Computed values

Formula, Space group, Theory, Energy width ΔE of the hyperbolic window [eV], Average interband dielectric loss factor ε″ over the 800–2500 nm band
Ti2NbCu2Zn5, P4/mbm, r²SCAN, 0.00, 41
Nb12RhSn3, Pmmm, r²SCAN, 0.00, 61
Y6RhAg5, Cmmm, r²SCAN, 0.00, 25
YPt2Zn, R-3m, r²SCAN, 0.00, 44
Sc6RuTe2, P-62m, r²SCAN, 0.00, 34
Mg2GaSn, P4/mmm, r²SCAN, 0.26, 39
Y2RuAu, P4/mmm, r²SCAN, 0.00, 25
Ca2Cu5Zn12, R-3m, r²SCAN, 0.00, 71
Mg2Ag6Sn, C2/m, r²SCAN, 0.00, 43
PdPt5P, P4/mmm, r²SCAN, 0.00, 44
CaPdGa, Pnma, r²SCAN, 0.00, 34
La8RuRh2, C2/m, r²SCAN, 0.00, 43
HfAu4Zn2, R-3m, r²SCAN, 0.00, 52
Y2IrIn8, P4/mmm, r²SCAN, 0.00, 37
Ba2Pd4InBi3, P-4m2, r2SCAN+rVV10, 0.00, 31
Y6Ni2Pd, Immm, r²SCAN, 0.00, 37